tetragonal CeGa₆ (P4/nbm) was studied in DFT-r2SCAN, where its largest local moment equals 1.00 μ_B and its magnitude of the spin polarization at the Fermi level equals 0.0 %.

Within r2SCAN+U, tetragonal CrO₁₂RuSr₄Tc₂ (P4/m) is found to have a largest local moment of 2.27 μ_B and a saturation magnetization of 0.00 T.

tetragonal Mn₂SnV₅ (I4/mmm) was studied in DFT-r2SCAN, where its largest local moment equals 3.25 μ_B, its saturation magnetization equals 0.05 T and its magnitude of the spin polarization at the Fermi level equals 27 %.

tetragonal Co₂Rb₂Se₄Zn (P4₂/nnm) was studied in DFT-r2SCAN, where its largest local moment equals 2.30 μ_B, its saturation magnetization equals 0.00 T and its lowest energy among non-FM spin configurations, referenced to FM equals -101 meV per magnetic atom.

Within DFT-r2SCAN, rhombohedral Li₂Ni₃O₈Ru (R3̄) (remark: the magnetic order is undecided) is found to have a largest local moment of 1.46 μ_B, a saturation magnetization of 0.17 T and a lowest energy among non-FM spin configurations, referenced to FM of -14 meV per magnetic atom.

orthorhombic La₃LiMnSb₄ (I2₁2₁2₁) was studied in DFT-r2SCAN, where its largest local moment equals 4.07 μ_B, its saturation magnetization equals 0.00 T and its lowest energy among non-FM spin configurations, referenced to FM equals -11 meV per magnetic atom.

Within r2SCAN+rVV10, monoclinic CrF₅V (C2/c) is found to have a largest local moment of 3.02 μ_B, a saturation magnetization of 0.00 T and a lowest energy among non-FM spin configurations, referenced to FM of -1 meV per magnetic atom. As measured, it has a saturation moment per atom of 0.123 μB.

Within DFT-r2SCAN, CrIr2O6 (P42/mnm) is found to have a largest local moment of 2.11 μ_B, a saturation magnetization of 0.00 T, a magnitude of the spin polarization at the Fermi level of 0.0 % and a lowest energy among non-FM spin configurations, referenced to FM of -42 meV per magnetic atom.

Within DFT-r2SCAN, trigonal Al₂CoFe₃ (P3̄m1) is found to have a largest local moment of 2.66 μ_B, a saturation magnetization of 1.30 T, a magnitude of the spin polarization at the Fermi level of 48 % and a lowest energy among non-FM spin configurations, referenced to FM of 22.4 meV per magnetic atom.

Within DFT-r2SCAN, Cr3GeN (P-421m) is found to have a largest local moment of 2.51 μ_B, a saturation magnetization of 0.00 T and a magnitude of the spin polarization at the Fermi level of 0.0 %.

triclinic Li₄O₅Os (P1̄) was studied in DFT-r2SCAN, where its largest local moment equals 0.78 μ_B, its saturation magnetization equals 0.00 T and its lowest energy among non-FM spin configurations, referenced to FM equals -5 meV per magnetic atom.

Within DFT-r2SCAN, cubic Hf₆N₇U₂ (Fm3̄m) is found to have a largest local moment of 0.60 μ_B, a saturation magnetization of 0.00 T, a magnitude of the spin polarization at the Fermi level of 0.0 % and a lowest energy among non-FM spin configurations, referenced to FM of -11 meV per magnetic atom.

rhombohedral CrO₃Ti (R3c) was studied in DFT-HSE06, where its largest local moment equals 2.39 μ_B and its saturation magnetization equals 0.46 T.

Within DFT-r2SCAN, CuNiO2 (P63/mmc) is found to have a largest local moment of 1.08 μ_B, a saturation magnetization of 0.28 T, a magnitude of the spin polarization at the Fermi level of 100 % and a lowest energy among non-FM spin configurations, referenced to FM of 25 meV per magnetic atom.

orthorhombic B₄Cr₄HNi (Immm) was studied in DFT-r2SCAN, where its largest local moment equals 1.82 μ_B, its saturation magnetization equals 0.00 T, its magnitude of the spin polarization at the Fermi level equals 0.0 % and its lowest energy among non-FM spin configurations, referenced to FM equals -135 meV per magnetic atom.

monoclinic CrF₄Na₂ (P2₁/c) was studied in r2SCAN+U (remark: the magnetic order is undecided), where its largest local moment equals 3.09 μ_B, its saturation magnetization equals 0.53 T and its lowest energy among non-FM spin configurations, referenced to FM equals 1 meV per magnetic atom.